Within PET-OMat-S (machine-learned potential), Ag substituting for Sn (site 1 of 2) in BaSrSn2Se4 (space group P2/m) (1 in 8) is found to have a substitution energy of 0.71 eV.
Within r2SCAN, Ga incorporated on the Pt sublattice in CsHPtF6 (space group No. 5) (1 in 4) is found to have a net spin moment of the cell of 1 μB and a largest spin moment on one atom of 0.193 μB.
Hf2TiO6 (space group P42/mnm) was studied in PBEsol, where its elastic constant C13 equals 153.6 GPa, its elastic constant C33 equals 477.1 GPa, its elastic constant C44 equals 104.4 GPa and its Poisson's ratio (Hill average) equals 0.296.
Ta substituting for Sc (3-fold site) in Sc4P3Te (space group P63/mmc) (12.5% Ta) was studied in r2SCAN+SOC, where its density of states within about 0.4 eV of the Fermi level equals 0.326 states/eV per atom.